Calculated properties

Formula, Space group, System, Method, Remark, Magnetic moment per atom [Bohr magnetons per atom]
(110)-oriented FeCoNi3 surface, Cmcm, 13.8 Å film, DFT-LDA, -, 1.25
Ba3Zn2NiO6, C2, -, OFR2, -, 0.17
MnPd4Pt, C2/m, -, HSE06 hybrid DFT, not the ground state, 1.01
TmPtP, P-6m2, -, OFR2, -, 0.49
Mg2MnI6, P-31m, -, HSE06 hybrid DFT, -, 0.56
IrCo, P-3m1, "(10-10) surface, 4.6 Å film", r2SCAN meta-GGA, -, 1.16
Y2FeAl6, Fm-3m, -, DFT (PBEsol), doubtful, 0.04
VSiO3, C2/c, -, r2SCAN meta-GGA, not the ground state, 0.60
(101)-oriented ReCr2O6 surface, P4_2/mnm, 8.0 Å film, DFT (PBEsol), -, 0.76
MnCrIr6, P-6m2, -, SCAN+rVV10, -, 0.36
(100)-oriented Co8Pt3 surface, C2/m, 3.9 Å film, r2SCAN meta-GGA, -, 1.58
Co3AlCu3, Cm, -, DFT (PBEsol), -, 0.69